First-principles data

| Compound | Symmetry | Functional | Result |
|---|---|---|---|
| MnLiI3 | #12 | r2SCAN+U+rVV10 | mean spins with what they induce (Mn) 5 μB |
| RbGeVSe3 | #11 | r2SCAN+rVV10 shifted to the HSE06 gap | refractive index at long wavelengths 3.58; electronic permittivity 12.8; refractive index at 589 nm 2.83; birefringence at long wavelengths 1.424; birefringence at 589 nm 0.192; onset of direct absorption at 1 per μm 0.27 eV |
| YAuZnGa2 | I-4m2 | r2SCAN | permittivity at 633 nm (ε1) -0.64; permittivity at 633 nm (ε2) 15 |
| CrBeSm3S7 | #173 | r2SCAN | shear modulus 39.5 GPa; Young's modulus 98.0 GPa; Poisson ratio 0.24; density 4.91 g/cm³; hydrostatic bulk modulus 62.5 GPa; universal anisotropy index 0.07 |
| Ni2ZnIn2 | P-3m1 | r2SCAN | formation energy -0.21 eV/atom |
| GaBiSr2O6 | #14 | r2SCAN | bulk modulus 145 GPa |
| C24H22ClNO3 | #1 | r2SCAN+rVV10 | electron mass (at 14° from [011]) 15 m_e; electron mass (at 19° from the normal to the bc plane) 40 m_e |
| LaRhZn3 | P21/m | r2SCAN | mean Bader charge (La) 1.39 e; mean Bader charge (Rh) -0.96 e; mean Bader charge (Zn) -0.14 e |
| Ga10PdLa2 | #139 | r2SCAN | interband ε2 (3 eV) 19; interband ε2 (5 eV) 7.4 |
| WMgRa2O6 | #225 | r2SCAN | formation energy -2.91 eV/atom |
| C12H4Cl4S4 | #14 | r2SCAN+rVV10 | energy above hull 248 meV/atom; cohesive energy 4.94 eV/atom; density 2.00 g/cm³ |
| Ca3ZnGa2 | P4/mmm | r2SCAN | colour CIELAB (L*) 80; colour CIELAB (a*) 6; colour CIELAB (b*) 1; colour CIELAB (C*) 6 |